First-principles data

Calculations on NiSnF6 [R-3] (at 10 GPa) with r²SCAN yield a magnetic moment of 0.2 μB per atom.